According to r2SCAN, La2YIn (I4/mmm) has an electric field gradient Vzz at La of -10.9 ×10²¹ V/m², an asymmetry parameter of the electric field gradient at La of 0.00, a magnitude of the La quadrupole coupling constant of 54.0 MHz, a highest NQR transition frequency for La of 11.6 MHz, an electric field gradient Vzz at Y of 3.74 ×10²¹ V/m² and an asymmetry parameter of the electric field gradient at Y of 0.00.

At the r²SCAN+rVV10 level, C16H13BrN2O4S (P-1, #2) shows an electric field gradient Vzz at S of 16.4 ×10²¹ V/m², an asymmetry parameter of the electric field gradient at S of 0.56, a magnitude of the S quadrupole coupling constant of 27.5 MHz, a highest NQR transition frequency for S of 14.5 MHz, an electric field gradient Vzz at Br of 74.0 ×10²¹ V/m² and an asymmetry parameter of the electric field gradient at Br of 0.12.

According to r²SCAN+U, Li3Cu3MnO8 (R-3m) has an electric field gradient Vzz at Li of -0.042 ×10²¹ V/m², an asymmetry parameter of the electric field gradient at Li of 0.48, a magnitude of the Li quadrupole coupling constant of 0.040 MHz, a highest NQR transition frequency for Li of 0.021 MHz, an electric field gradient Vzz at Cu of -2.04 ×10²¹ V/m² and an asymmetry parameter of the electric field gradient at Cu of 0.37.

According to r2SCAN, Na4ZnU3N8 (R-3m, #166) has an electric field gradient Vzz at Zn of 3.62 ×10²¹ V/m², an asymmetry parameter of the electric field gradient at Zn of 0.00, a magnitude of the Zn quadrupole coupling constant of 10.7 MHz, a highest NQR transition frequency for Zn of 3.21 MHz, an electric field gradient Vzz at U of 71.5 ×10²¹ V/m² and an asymmetry parameter of the electric field gradient at U of 0.84.

According to r2SCAN, SmAsS (Pnma, #62) has an electric field gradient Vzz at As of -30.8 ×10²¹ V/m², an asymmetry parameter of the electric field gradient at As of 0.21, a magnitude of the As quadrupole coupling constant of 231 MHz, a highest NQR transition frequency for As of 117 MHz, an electric field gradient Vzz at S of -2.51 ×10²¹ V/m² and an asymmetry parameter of the electric field gradient at S of 0.19.

At the r2SCAN level, Y12Co5Sb (Immm, #71) shows an electric field gradient Vzz at Sb of 3.15 ×10²¹ V/m², an asymmetry parameter of the electric field gradient at Sb of 0.40, a magnitude of the Sb quadrupole coupling constant of 41.3 MHz and a highest NQR transition frequency for Sb of 12.0 MHz.

At the r2SCAN level, V5Mo2Cr2 (P-1) shows an electric field gradient Vzz at Mo of -2.70 ×10²¹ V/m², an asymmetry parameter of the electric field gradient at Mo of 0.25, a magnitude of the Mo quadrupole coupling constant of 1.44 MHz, a highest NQR transition frequency for Mo of 0.426 MHz, an electric field gradient Vzz at Cr of -0.38 ×10²¹ V/m² and an asymmetry parameter of the electric field gradient at Cr of 0.68.

According to r2SCAN, YAg2Ga2 (I4/mmm, #139) has an electric field gradient Vzz at Y of 3.31 ×10²¹ V/m², an asymmetry parameter of the electric field gradient at Y of 0.00, an electric field gradient Vzz at Ga of 1.43 ×10²¹ V/m², an asymmetry parameter of the electric field gradient at Ga of 0.00, a magnitude of the Ga quadrupole coupling constant of 5.92 MHz and a highest NQR transition frequency for Ga of 2.96 MHz.

At the r²SCAN+rVV10 level, InAl4Te7 (Pmn21) shows an electric field gradient Vzz at In of -7.31 ×10²¹ V/m², an asymmetry parameter of the electric field gradient at In of 0.43, a magnitude of the In quadrupole coupling constant of 136 MHz and a highest NQR transition frequency for In of 22.4 MHz.

At the r²SCAN+rVV10 level, AuAsSe (Cm) shows an electric field gradient Vzz at As of 15.9 ×10²¹ V/m², an asymmetry parameter of the electric field gradient at As of 0.21, a magnitude of the As quadrupole coupling constant of 120 MHz, a highest NQR transition frequency for As of 60.4 MHz, an electric field gradient Vzz at Se of 18.1 ×10²¹ V/m² and an asymmetry parameter of the electric field gradient at Se of 0.33.

According to r2SCAN, V6FeRu (Cmmm, #65) has an electric field gradient Vzz at Fe of 3.00 ×10²¹ V/m², an asymmetry parameter of the electric field gradient at Fe of 0.08, an electric field gradient Vzz at Ru of 7.46 ×10²¹ V/m², an asymmetry parameter of the electric field gradient at Ru of 0.04, a magnitude of the Ru quadrupole coupling constant of 82.9 MHz and a highest NQR transition frequency for Ru of 24.9 MHz.

According to r²SCAN+U, tetragonal SrCrO3 has an electric field gradient Vzz at Sr of -2.26 ×10²¹ V/m², an asymmetry parameter of the electric field gradient at Sr of 0.00, a magnitude of the Sr quadrupole coupling constant of 16.6 MHz, a highest NQR transition frequency for Sr of 2.77 MHz, an electric field gradient Vzz at Cr of -6.48 ×10²¹ V/m² and an asymmetry parameter of the electric field gradient at Cr of 0.01.